First-principles data

According to PET-OMAD-S (machine-learned potential), AlInN$_2$ in P2/m, #10 (ordered, space group P2/m, 56% unlike pairs) has a ΔE relative to the Pm ordered structure (44% unlike pairs) of 11.24 meV per atom.
According to GGA-PBE, Al2SbBi in Pm (Pm order with 56% unlike pairs) (remark: doubtful: it includes the strain energy of another functional's geometry) has a ΔE relative to the Pm ordered structure (44% unlike pairs) of -1.278 meV per atom.
According to GGA-PBEsol, GaAlP$_2$ in Pmm2, #25 has a ΔE relative to the Pm ordered structure (44% unlike pairs) of 1.199 meV per atom.